Crystal, System, Functional, Remark, Result
"free-standing HfO2 slab (parent phase: tetragonal P42/nmc, orientation: (110), cation layers: 6)", "Miller indices referred to a 3.6 × 3.6 × 5.2 Å cell, 2 NH3 adsorbed per 26 Å² surface cell on each side", r2SCAN+rVV10, "not checked against measurements; the film left that phase as it relaxed, and what it became depends on the search; the phase may yet survive in DFT; sensitive to the arrangement of H; the k-mesh can miss a band edge", ionisation potential averaged over the two faces 3.86 eV
"free-standing Hf0.5Zr0.5O2 slab (parent phase: polar orthorhombic Pca21, orientation: (010), cation layers: 6)", "polar axis along c, alternating Hf and Zr planes, 2 HF adsorbed per 27 Å² surface cell on each side", HSE06 on r2SCAN+rVV10 geometries, this method missed its lab check; sensitive to the arrangement of H; the k-mesh can miss a band edge, mean bulk-based ionization potential (IP) of the top and bottom surfaces 8.78 eV
"free-standing ZrO2 slab (parent phase: tetragonal P42/nmc, orientation: (001), cation layers: 8)", "Miller indices referred to a 3.6 × 3.6 × 5.2 Å cell, 2 H2O adsorbed per 26 Å² surface cell on each side", HSE06 on r2SCAN+rVV10 geometries, this method missed its lab check; it may have no barrier to the lower form; sensitive to the arrangement of H; only metastable; the k-mesh can miss a band edge, mean bulk-based ionization potential (IP) of the top and bottom surfaces 7.57 eV